Simulation summary

## a 4-atom Au cluster on monolayer MoS2, lowest form found, unreacted with the surface
HSE06+D3(BJ)//r²SCAN+rVV10 results
remark: the same calculation in r2SCAN+rVV10 missed its lab check
E$_b$/n relative to isolated adatoms (positive = attractive): 1.20 eV
E$_{bind}$ per atom, free-atom reference (positive = stable): 2.14 eV
splitting energy into 2-atom + 2-atom adsorbed clusters: 1.13 eV

## a 5-atom Co cluster on bare β-Si3N4(0001), lowest form found, unreacted with the surface
rev-vdW-DF2 results
remark: the same calculation in r2SCAN+rVV10 missed its lab check; the surface is metastable, as it has a lower form
E$_b$/n relative to isolated adatoms (positive = attractive): -0.03 eV
E$_f$/atom, referenced to the bulk metal: 0.68 eV
E$_{bind}$ per atom, free-atom reference (positive = stable): 4.49 eV
splitting energy into 3-atom + 2-atom adsorbed clusters: -0.60 eV

## MgO(100)-supported Ta_5 cluster (bare support), lowest form found, unreacted with the surface
r²SCAN+rVV10 results
remark: this method missed its lab check
E$_b$/n relative to isolated adatoms (positive = attractive): 3.40 eV
E$_{detach}$ (one atom to an isolated adatom): 4.64 eV
E$_f$/atom, referenced to the bulk metal: 2.96 eV
E$_{bind}$ per atom, free-atom reference (positive = stable): 5.34 eV
splitting energy into 3-atom + 2-atom adsorbed clusters: 5.99 eV

## ZrN(100)-supported Ir_5 cluster (bare support), lowest form found, unreacted with the surface
GGA-PBEsol results
remark: the same calculation in r2SCAN+rVV10 missed its lab check
E$_b$/n relative to isolated adatoms (positive = attractive): 0.93 eV
E$_{detach}$ (one atom to an isolated adatom): 1.23 eV
E$_f$/atom, referenced to the bulk metal: 1.26 eV
E$_{bind}$ per atom, free-atom reference (positive = stable): 7.11 eV
splitting energy into 3-atom + 2-atom adsorbed clusters: 1.84 eV

## 2-atom Pt cluster on the Cu(111) surface, lowest form found, unreacted with the surface
RPBE results
remark: the same calculation in r2SCAN+rVV10 missed its lab check
E$_b$/n relative to isolated adatoms (positive = attractive): 0.18 eV
E$_{detach}$ (one atom to an isolated adatom): 0.35 eV
E$_f$/atom, referenced to the bulk metal: 0.82 eV
E$_{bind}$ per atom, free-atom reference (positive = stable): 4.01 eV

## 3-atom W cluster on bare bixbyite In2O3(111), lowest form found, including any reaction with the surface
GGA-PBEsol results
remark: the same calculation in r2SCAN+rVV10 missed its lab check; may include a change of the surface itself; it reacts with the surface, and a lower structure may well be missing
E$_b$/n relative to isolated adatoms (positive = attractive): -0.55 eV
E$_f$/atom, referenced to the bulk metal: 1.16 eV
E$_{bind}$ per atom, free-atom reference (positive = stable): 7.98 eV

## RuAl(110)-supported Mo_5 cluster (bare support), lowest form found, unreacted with the surface
GGA-PBEsol results
remark: the same calculation in r2SCAN+rVV10 missed its lab check
E$_b$/n relative to isolated adatoms (positive = attractive): 0.36 eV
E$_{detach}$ (one atom to an isolated adatom): 0.81 eV
E$_f$/atom, referenced to the bulk metal: 1.07 eV
E$_{bind}$ per atom, free-atom reference (positive = stable): 6.05 eV
splitting energy into 3-atom + 2-atom adsorbed clusters: 1.28 eV

## adsorbed cobalt cluster of 2 atoms on single-layer WS$_2$, lowest form found, unreacted with the surface
GGA-PBEsol results
remark: the same calculation in r2SCAN+rVV10 missed its lab check; rests on an intact structure that is metastable against reacting with the surface
E$_b$/n relative to isolated adatoms (positive = attractive): 0.30 eV
E$_{detach}$ (one atom to an isolated adatom): 0.61 eV
E$_f$/atom, referenced to the bulk metal: 2.35 eV
E$_{bind}$ per atom, free-atom reference (positive = stable): 3.47 eV

## 2-atom Al cluster on the Ta(110) surface, lowest form found, unreacted with the surface
GGA-PBEsol results
remark: the same calculation in r2SCAN+rVV10 missed its lab check
E$_b$/n relative to isolated adatoms (positive = attractive): 0.18 eV
E$_{detach}$ (one atom to an isolated adatom): 0.36 eV
E$_f$/atom, referenced to the bulk metal: -0.26 eV
E$_{bind}$ per atom, free-atom reference (positive = stable): 4.07 eV

## a 3-atom Re cluster on Si(111), with one H on each top Si atom, lowest form found, including any reaction with the surface
r²SCAN+rVV10 results
remark: this method missed its lab check; it reacts with the surface, and a lower structure may well be missing
E$_b$/n relative to isolated adatoms (positive = attractive): 0.76 eV
E$_f$/atom, referenced to the bulk metal: 2.77 eV
E$_{bind}$ per atom, free-atom reference (positive = stable): 5.19 eV

## GaN(10$\bar{1}$0)-supported Ni_2 cluster (bare support), lowest form found, unreacted with the surface
r²SCAN+rVV10 results
remark: this method missed its lab check
E$_b$/n relative to isolated adatoms (positive = attractive): 0.68 eV
E$_{detach}$ (one atom to an isolated adatom): 1.35 eV
E$_f$/atom, referenced to the bulk metal: 1.39 eV
E$_{bind}$ per atom, free-atom reference (positive = stable): 3.46 eV

## Ni_4 on TiN(111) whose next N layer is fully replaced by O, lowest form found, unreacted with the surface
r²SCAN+rVV10 results
remark: this method missed its lab check; an idealized termination
E$_b$/n relative to isolated adatoms (positive = attractive): 0.55 eV
E$_{detach}$ (one atom to an isolated adatom): 0.78 eV
E$_f$/atom, referenced to the bulk metal: 1.78 eV
E$_{bind}$ per atom, free-atom reference (positive = stable): 3.07 eV

## 5-atom molybdenum cluster on the α-cristobalite SiO$_2$(101) surface functionalized with 4.9 NH$_2$ groups per nm², lowest form found, unreacted with the surface
GGA-PBEsol results
remark: the same calculation in r2SCAN+rVV10 missed its lab check; may include a change of the surface itself; rests on an intact structure that is metastable against reacting with the surface; the surface is metastable, as it has a lower form
E$_b$/n relative to isolated adatoms (positive = attractive): 3.56 eV
E$_{detach}$ (one atom to an isolated adatom): 4.39 eV
E$_f$/atom, referenced to the bulk metal: 3.15 eV
E$_{bind}$ per atom, free-atom reference (positive = stable): 3.97 eV
splitting energy into 3-atom + 2-atom adsorbed clusters: 4.15 eV

## Sn_4 on hydroxylated α-Al$_2$O$_3$(0001) (15.3 bridging OH nm⁻²), lowest form found, unreacted with the surface
HSE06+D3(BJ)//r²SCAN+rVV10 results
remark: the same calculation in r2SCAN+rVV10 missed its lab check; may include a change of the surface itself
E$_b$/n relative to isolated adatoms (positive = attractive): 1.30 eV
E$_{bind}$ per atom, free-atom reference (positive = stable): 2.73 eV
splitting energy into 2-atom + 2-atom adsorbed clusters: 2.23 eV

## 2-atom Al cluster on the Ag(111) surface, lowest form found, unreacted with the surface
GGA-PBEsol results
remark: the same calculation in r2SCAN+rVV10 missed its lab check
E$_b$/n relative to isolated adatoms (positive = attractive): 0.25 eV
E$_{detach}$ (one atom to an isolated adatom): 0.50 eV
E$_f$/atom, referenced to the bulk metal: 0.66 eV
E$_{bind}$ per atom, free-atom reference (positive = stable): 3.15 eV

## 6-atom molybdenum cluster on the (110) surface of molybdenum, lowest form found, unreacted with the surface
r²SCAN+rVV10 results
remark: this method missed its lab check
E$_b$/n relative to isolated adatoms (positive = attractive): 0.48 eV
E$_{detach}$ (one atom to an isolated adatom): 0.91 eV
E$_f$/atom, referenced to the bulk metal: 0.65 eV
E$_{bind}$ per atom, free-atom reference (positive = stable): 5.33 eV
splitting energy into 4-atom + 2-atom adsorbed clusters: 0.88 eV
splitting energy into 3-atom + 3-atom adsorbed clusters: 1.28 eV